According to r2SCAN+rVV10, a kesterite-type Cu₂ZnSnS₄(110) slab has a surface energy σ of 1.04 J m-2. At the r2SCAN+rVV10 level, a monoclinic In₂TeS₂(100) slab (space group Cc) (remark: may be polar) shows a surface energy σ of 0.57 J m-2. At the r2SCAN level, a monoclinic cadmium vanadium oxide Cd₃V₂O₈(101̄) slab (space group P2₁) shows a surface energy σ of 0.72 J m-2. At the r2SCAN level, a rhombohedral ordered SnSe₀.₀₆₂₅S₁.₉₃₇₅(101̄1) slab (space group R3m) shows a surface energy σ of 0.40 J m-2. According to r2SCAN+rVV10, a (100) slab of dimorphite (As₄S₃) has a surface energy σ of 0.16 J m-2. According to r2SCAN, a trigonal Na₈Tl₇PbNi₈F₄₈(011̄1) slab (space group P312) (remark: may be polar) has a surface energy σ of 0.45 J m-2. According to r2SCAN, the (11-1) surface of Ti8W2Os (space group C2/m) has a surface energy σ of 2.22 J m-2. According to r2SCAN, the (221) surface of Ti3GaH (space group Pm-3m) has a surface energy σ of 2.09 J m-2. According to r2SCAN, the (0001) surface of CuFe8Ga7Te8O48 (space group P312) has a surface energy σ of 0.96 J m-2. According to r2SCAN+rVV10, an orthorhombic hafnium aluminum oxide Hf₃AlO(001) slab (space group Cmcm) has a surface energy σ of 2.21 J m-2. According to r2SCAN, a rhombohedral intermetallic Li₁₂Ag₆In(112̄0) slab (space group R3̄) has a surface energy σ of 0.72 J m-2. According to r2SCAN, a monoclinic ordered MgGa₂SiAs₃.₈₇₅P₀.₁₂₅(201̄) slab (space group Cm) has a surface energy σ of 0.72 J m-2. At the r2SCAN level, a rhombohedral hafnium nitride Hf₄N₃(0001) slab (space group R3̄m) shows a surface energy σ of 2.09 J m-2. At the r2SCAN+rVV10 level, a rhombohedral intermetallic Fe₃CoGa(101̄7) slab (space group R3̄m) shows a surface energy σ of 2.45 J m-2. At the r2SCAN level, the (111) surface of L12 Fe3Ni (space group Pm-3m) shows a surface energy σ of 2.31 J m-2. According to r2SCAN, the (0001) surface of GdPt2Zn3 (space group P6/mmm) has a surface energy σ of 1.48 J m-2. According to r2SCAN, an orthorhombic scandium selenide Sc₃Se(130) slab (space group Cmcm) has a surface energy σ of 1.08 J m-2. At the r2SCAN level, a cubic silver indium aluminum selenide AgInAl₄Se₈(210) slab (space group F4̄3m) shows a surface energy σ of 0.41 J m-2. According to r2SCAN+rVV10, an orthorhombic V₃Si₂O₈(111) slab (space group Cmce) has a surface energy σ of 1.88 J m-2. According to r2SCAN, a monoclinic AgGe₂SbTe₄(111) slab (space group Pm) has a surface energy σ of 0.25 J m-2. In experiments on Bi (phase not stated), the mean surface energy is 0.55 J/m² (523 K, approximate value). According to r2SCAN+rVV10, a monoclinic Bi(001) slab (space group C2/m) has a surface energy σ of 0.37 J m-2. At the r2SCAN level, the (010) surface of Bi2SiO5 (space group Cmc21) shows a surface energy σ of 0.70 J m-2. At the r2SCAN level, an A15 Ti₃Pt(100) slab shows a surface energy σ of 2.24 J m-2. According to r2SCAN+rVV10, a trigonal magnesium zinc phosphide MgZn₂P₂(101̄0) slab (space group P3̄m1) has a surface energy σ of 0.88 J m-2. According to r2SCAN, a monoclinic calcium zinc oxide CaZn₃O₄(111̄) slab (space group Cm) has a surface energy σ of 0.85 J m-2. At the r2SCAN level, the (100) surface of SnC6P2H18Cl4 (space group P21/c) shows a surface energy σ of 0.04 J m-2. According to r2SCAN+rVV10, a tetragonal intermetallic ZrRhCu₂(110) slab (space group I4/mmm) has a surface energy σ of 2.34 J m-2. At the r2SCAN level, a hexagonal barium bismuth nitride Ba₃BiN(101̄0) slab (space group P6₃/mmc) shows a surface energy σ of 0.44 J m-2. According to PBEsol, a rhombohedral intermetallic Ni₃Pt₄(0001) slab (space group R3) has a surface energy σ of 1.94 J m-2. According to r2SCAN+rVV10, the (100) surface of In4Sb3Se (space group I-42m) has a surface energy σ of 0.40 J m-2. At the r2SCAN+rVV10 level, an orthorhombic lanthanum antimonide LaSb₂(112) slab (space group Cmce) shows a surface energy σ of 0.78 J m-2. At the r2SCAN level, the (001) surface of Mg2CdZn2S5 (space group I-4m2) shows a surface energy σ of 0.71 J m-2.